{"compound": "SrTe₂", "space_group": "C2/c", "method": "HSE06", "average distance from the Te site to its first coordination shell [Å]": 2.825}
{"compound": "Al₂CuTa₃", "space_group": "Pm", "method": "r2SCAN", "computed VBM–CBM gap [eV]": 0.00}